Computed values

Q: What does PBE give for MnCoSn4 [I422, no. 97] (remark: not the ground state)?
A: The volume is 19 Å³/atom.

Q: What does rigid-ion Morse (force field) give for Sr2TiSnO6 [P4/mmm, no. 123] (under 2 GPa)?
A: The volume is 13 Å³/atom.

Task: estimate the PBEsol result for BaHfIr6Si4 [P6/mmm].
Answer: density 13.43 g/cm³, mean distance to the nearest neighbour 2.540 Å, lattice constant a 5.537 Å, lattice constant c 7.366 Å and mean distance from the Hf site to its 20 nearest neighbours 3.301 Å

Q: What does r²SCAN give for Zr2Se3Te [Cm] (+1% biaxial strain in the (100) plane)?
A: The calculated smallest direct gap is 0.310 eV.

Q: What does optB88-vdW give for Mn3Co3Ni2N2 [Pmmm] (remark: doubtful: it includes the strain energy of another functional's geometry)?
A: The energy of formation is -0.1 eV/atom.

Q: What does PBEsol give for CdMnSe2 [C2/m, no. 12] ((010) in-plane biaxial strain of -1%)?
A: The volume is 21 Å³/atom.

Task: estimate the PBEsol result for kotoite (Mg3B2O6) ((010) in-plane biaxial strain of +0.75%).
Answer: calculated smallest direct gap 5.554 eV

Task: estimate the r²SCAN result for ordered AlSe0.75S0.25 [P3m1, no. 156].
Answer: hole mass (harmonic mean over directions) 0.494 m_e

Task: estimate the LDA result for ordered Ba0.5Sr0.5Ti0.5Hf0.5O3 [I-4, no. 82] ((110) in-plane biaxial strain of -2%).
Answer: calculated band gap 2.5 eV

Q: What does PBE+D3(BJ) give for ordered Ge0.25Sn0.75S1.25Se0.75 [Pm, no. 6] ((001) in-plane biaxial strain of +1.6%, no out-of-plane cell relaxation)?
A: The calculated smallest direct gap is 0.554 eV.

Q: What does PBE give for ordered Hf0.5Zr0.5O2 [P21, no. 4] ((100) in-plane biaxial strain of -0.8%)?
A: The volume is 12 Å³/atom.

Q: What does r²SCAN give for Ca2BiTaO6 [P4/mmm, no. 123] (under 12 GPa)?
A: The calculated band gap is 0.0 eV.

Task: estimate the SevenNet-l3i5 (machine-learned potential) result for MgSn3O4 [Cm, no. 8] (remark: without LO-TO splitting).
Answer: top optical phonon 538 cm-1

Task: estimate the PBEsol result for ordered Mg0.5Zn0.5O [P-4m2, no. 115].
Answer: volume 12 Å³/atom

Q: What does MACE-MPA-0 (machine-learned potential) give for Ba4PbSn5O15 [P4/mmm, no. 123]?
A: The elastic constant C44 is 80.33 GPa, the Poisson's ratio (Hill average) is 0.248, the longitudinal speed of sound in a polycrystal is 5.789 km/s, the transverse speed of sound in a polycrystal is 3.353 km/s and the elastic Debye temperature is 454.1 K.

Q: What does PBE+U give for EuGa2As2 [P2/m, no. 10]?
A: The largest spin moment on one atom is 6.740 μB.

Task: estimate the PBEsol result for CoCu5Sn6 [P-3m1, no. 164] ([1-100] axis strained uniaxially by -1%).
Answer: density of states within about 0.4 eV of the Fermi level 0.427 states/eV per atom, energy relative to the unstrained cell 0.463 meV/atom and uniaxial stress, positive in tension -0.786 GPa

Task: estimate the PET-OMat-S (machine-learned potential) result for Zr4Pb4C5Ge3 [P3m1] (remark: doubtful: it includes the strain energy of another functional's geometry).
Answer: energy of formation 0.6 eV/atom

Q: What does LDA give for ordered Sb2Se0.5Te2.5 [C2/m, no. 12] ([100] axis strained uniaxially by -0.5%)?
A: The energy relative to the unstrained cell is 0.102 meV/atom and the uniaxial stress, positive in tension is -0.199 GPa.

Q: What does PET-MAD-S 1.6+D3(BJ) (machine-learned potential) give for ordered In0.75Ga0.25Te0.25Se0.75 [Pm, no. 6] ((001) in-plane biaxial strain of -2.25%, no out-of-plane cell relaxation)?
A: The energy relative to the unstrained cell is 9.020 meV/atom and the mean in-plane stress, positive in tension is -2.298 GPa.

When unstrained Ta2O5 (phase not stated) is measured, the band gap is 4.0 eV (approximate).
Task: estimate the GLLB-SC result for Ta2O5 [Pmmn, no. 59] (+3% [001] uniaxial strain, lateral dimensions fixed).
Answer: calculated band gap 4.9 eV

Q: What does GW (G0W0@PBE) give for AlB2N3 [Cm, no. 8] (under 12 GPa)?
A: The calculated band gap is 4.3 eV.

Q: What does PET-OMat-S (machine-learned potential) give for Mn2PtNi5 [P4/mmm] (remark: without LO-TO splitting)?
A: The top optical phonon is 275 cm-1.

Task: estimate the SevenNet-0 (machine-learned potential) result for MgSiN2 [R3m] (+3% biaxial strain in the (0001) plane, other dimensions held).
Answer: lowest optical phonon at the zone centre (negative if imaginary) 213.3 cm⁻¹